DFT results

Formula & Space group & Case & Theory & Remark & net spin moment [μB per atom] \\
\hline
TiVCrMn & P4mm, no. 99 & (110) surface, 6.1 Å film & vdW-DF2 & doubtful: the cells may be in different spin or electronic states, so their differences needn't come from the stated change & 0.55 \\